Simulation summary

At the HSE06 hybrid DFT level, a neutral missing La atom (V(La)) (next to 4 Sb and 2 Se) in tetragonal La₂SbSe (#123) (32-atom supercell) (remark: doubtful) shows a DOS within ~0.4 eV of EF of 0.287 states/eV per atom.